{"formula": "NaIBr3", "sg": "P-1", "xc": "r2SCAN+rVV10", "m*_DOS (electrons) [m_0]": 7.8, "effective density of states at the conduction band edge at room temperature [per cm³]": 5.5e+20, "E_CB2 − E_CB1 [eV]": 0.05, "mh* [m_0]": 1.1, "mdh* [m_0]": 2.3, "effective valence band density of states (300 K) [per cm³]": 8.6e+19}
{"formula": "Ca2Zn2Sb3", "sg": "C2/m", "xc": "r2SCAN+rVV10", "m*_DOS (electrons) [m_0]": 0.82, "effective density of states at the conduction band edge at room temperature [per cm³]": 1.9e+19, "E_CB2 − E_CB1 [eV]": 0.10, "mh* [m_0]": 0.30, "mdh* [m_0]": 0.72, "effective valence band density of states (300 K) [per cm³]": 1.5e+19}